Simulation summary

## In on As's site near the interface of HfO2 on In-terminated InAs(001), 5.0 Å into the InAs from interface 2, the lower cation-terminated (001) face of InAs against HfO2, at a site bonded to 4 In
TASK results
remark: one site in one model; one charge is only metastable; the same calculation in HSE06 missed its lab check
transition level above valence band of InAs (+2/+1): -0.23 eV
transition level above valence band of InAs (-1/-2): 0.75 eV